Calculated properties

With r2SCAN+rVV10, we obtain for P63/mmc Nb2AlC(0001) on R-3c GaF3(0001), fit 2 a shortest distance across of 2.08 Å and an interface dipole of -2.09 eV.